Simulation summary

With r²SCAN on r²SCAN+rVV10 geometries, we obtain for a C atom (bonded to H, 2 C and Zr; one of 5 alike) of intact adsorbed ZrCp(NMe2)3 on monoclinic HfO2 (-111) surface after fluorination (18.3 × 10¹⁴ F atoms/cm²) (coverage 0.76 per nm²) (remark: the surface is metastable, as it has a lower form; partly dissociated, with a bond stretched by over 18%; a bond of the surface opens) an initial-state Bader charge of C (no core hole) of -0.17 e, a final-state Bader charge of C, including the core-hole charge of -1.28 e, an adsorbate Bader electron gain in the core-hole state (overstates charge transfer) of 0.09 and a range (max − min) of C 1s shifts over like atoms in the initial-state approximation of 0.39 eV.
Calculations on the pre-reaction complex of the gas-phase ligand exchange SiH2Br2 + AlH3 → SiH3Br + AlH2Br (singlet) with ωB97X-D3(BJ) yield a Si–Br separation for the bond that undergoes scission in the reaction of 2.25 Å, a Mayer bond index of the Si-Br bond that the reaction cleaves of 0.99, an Al–H separation for the bond that undergoes scission in the reaction of 1.60 Å, a Mayer bond index of the Al-H bond that the reaction cleaves of 0.84, a Si–H separation for the bond created by the reaction of 2.55 Å and a Mayer bond order for the silicon–hydrogen bond established in the course of the reaction of 0.10.
With DD-PBE0, we obtain for amorphous indium zinc oxide (5:1 In:Zn) with one O replaced by F (at an O site originally bonded to Zn at 2.07 Å, In at 2.16 Å, In at 2.19 Å, In at 2.33 Å) (remark: a learned potential made the glass; not checked against measurements; one site in one model; includes a lasting rearrangement of the glass) a Fermi level, counted upwards from the conduction band minimum, at which the ion takes two electrons and parts into a neutral O vacancy and a distant ion (charge +1) of 1.18 eV.
Calculations on the reaction Ge-O + HCl → Ge-Cl + H-O of one molecule with one Ge-O bond in non-crystalline GeO2 (at one 1.75 Å bond picked for a low transition state, with the attacked Ge bonded to 4 O, and the leaving O to 2 Ge at an angle of 119° to the bond) with r²SCAN+rVV10 (remark: a learned potential made the glass; other bonds change too; the highest of 3 saddles; rough, as the saddle's unstable mode wasn't resolved; a higher saddle may lie on the way) yield a change in zero-point energy from the isolated gas molecule and empty glass to the transition state of 0.04 eV.